DFT results

UNBr (P4/nmm) | HSE06+D3 | calculated VBM–CBM gap: 0.98 eV
Be2SbO2 (P2_1/c) | HSE06 hybrid DFT | calculated VBM–CBM gap: 0.57 eV